Simulation summary

r2SCAN predicts that LuCsP2O7 [P21/c, no. 14] has a convex hull distance ΔE_hull of 0.0 meV atom⁻¹, an atomization energy per atom of 5.79 eV atom⁻¹ and a mass density of 4.45 g/cm3.